Simulation summary

formula	space group	case	theory	remark	result	experiment
rhombohedral InGaZnO$_{4}$	R3m	biaxially strained by -1.5% in the (11$\bar{2}$0) plane	PBEsol	-	computed band gap 1.18 eV	unstrained InGaZnO4 (R-3m): band gap = 3.5 eV (single crystal)
NaFeBi2O6	R3	-	PET-OMat-S (machine-learned potential)	-	arithmetic mean of the Voigt and Reuss shear moduli 46.20 GPa; VRH-averaged elastic modulus E 119.8 GPa; single-crystal elastic constant C11 181.1 GPa; single-crystal elastic constant C12 87.68 GPa; single-crystal elastic constant C13 61.50 GPa; single-crystal elastic constant C33 123.3 GPa	-
In3GaTe2Se2	R3m	+2.4% biaxial strain in the (0001) plane, other dimensions held	HSE06+D3	-	mean distance to the closest neighbouring atom 2.720 angstrom; shortest Ga–X distance (X in the first shell) 2.612 angstrom; maximum first-shell Ga–neighbour separation r$_{max}$ 2.644 angstrom	-
trigonal NpH$_{3}$	P$\bar{3}$m1	biaxially strained by +1.2% in the (0001) plane	PBEsol	doubtful: the result may have an error that comes from the set-up or the analysis	largest on-site spin moment 2.769 Bohr magnetons	-
tetragonal TaV$_{2}$Ti$_{2}$Si$_{10}$	I4/mmm	-	r2SCAN	-	electronic density of states near the Fermi level (within about 0.4 eV) 0.463 states/eV per atom	-
LaAgGa	P63/mmc	-	PET-OMat-S (machine-learned potential)	-	lowest optical phonon frequency at Γ (imaginary shown as negative) 24.84 1/cm	-
orthorhombic ordered Cd$_{0.5}$Zn$_{0.5}$Se$_{0.875}$Te$_{0.125}$	Pmm2	under +3% shear between [001] and [100]	mBJ	-	computed direct band gap 1.919 eV	-
monoclinic ordered LaLiSi$_{0.25}$Ge$_{0.75}$	C2	with the lattice vectors of La$_{4}$Zn$_{4}$SiGe$_{3}$	PET-MAD-S 1.6 (machine-learned potential)	-	incompressibility 50 GPa	-
TiTa4Re5	P4/mmm	-	PET-OMat-S (machine-learned potential)	-	single-crystal elastic constant C44 118.3 GPa; VRH Poisson's ratio 0.289; polycrystalline longitudinal elastic wave velocity v$_{l}$ 5.004 km s⁻¹; transverse elastic wave velocity in the polycrystal 2.725 km s⁻¹; elastic Debye temperature θ$_{D}$ 357.4 K	-
cubic Hf$_{6}$ScGaN	F$\bar{4}$3m	-	PBEsol	-	enthalpy of formation -0.48 eV atom⁻¹	-
trigonal ScAlSi$_{2}$	P$\bar{3}$m1	with the lattice vectors of YAlSi$_{2}$	LDA (VWN)	-	electronic density of states near the Fermi level (within about 0.2 eV) 0.335 states/eV per atom	-
tetragonal MgCoCu$_{2}$B	P4/mmm	-	RPA@r2SCAN	-	enthalpy of formation 0.06 eV atom⁻¹	-